Crystal, Symmetry, Case, Method, Remark, Energy of formation [eV]
wurtzite CdTe, P63mc, "neutral Te vacancy, 36-atom cell, Te-rich", PET-OMat-S+D3(BJ) (machine-learned potential), -, 2.45
BaScP2O8, "P-3m1, No. 164", "neutral missing P atom, 36-atom supercell, referenced to the pure elements", DFT (PBEsol), -, 14.05
ordered Hg0.5Zn0.5S, "Pm, No. 6", "neutral missing S atom (site 2 of 6), 24-atom supercell, referenced to the pure elements", hybrid DFT (HSE06), doubtful: it includes the strain energy of another functional's geometry, 1.51
Cu2SnCl6 (copper tin chloride), -, "neutral missing Sn atom in a sheet, 36-atom supercell, referenced to the pure elements", vdW-DF2, doubtful: it includes the strain energy of another functional's geometry, 3.00
Co3NiGe8, C2, "neutral Ge vacancy (site 2 of 4), 36-atom cell, from the pure elements", hybrid DFT (HSE06), doubtful: it includes the strain energy of another functional's geometry, 1.69
HfNbTi3C5 (hafnium niobium titanium carbide), "I4mm, No. 107", "neutral missing C atom (next to 6 Ti), 50-atom supercell, referenced to the pure elements", r2SCAN-L, doubtful: it includes the strain energy of another functional's geometry, 1.08
Sc2Rh5ZnB2 (scandium rhodium zinc boride), "P4/mbm, No. 127", "neutral antisite B on the Zn sublattice, 40-atom supercell, referenced to the pure elements", DFT (PBEsol), -, 1.11
AgTlI2 (silver thallium iodide), "I4/mcm, No. 140", "neutral I self-interstitial, 32-atom supercell, referenced to the pure elements", DFT (PBEsol), -, 1.18
Cd5Zn3Se6Te2, "R3m, No. 160", "neutral missing Se atom (site 6 of 6), 48-atom supercell, referenced to the pure elements", r2SCAN+SOC, doubtful: it includes the strain energy of another functional's geometry, 3.16
MnPd2Au intermetallic, "P4/mmm, No. 123", "neutral missing Pd atom, 32-atom supercell, referenced to the pure elements", DFT (PBEsol), -, 1.64
ordered PtS0.8Se1.2, "P-3m1, No. 164", "neutral S self-interstitial, 45-atom supercell, referenced to the pure elements", r2SCAN+D3(BJ), -, 1.29
Mg2Ga9Al, P4/mmm, "neutral Ga vacancy (site 1 of 4), 24-atom cell, from the pure elements", DFT (r2SCAN), -, -0.07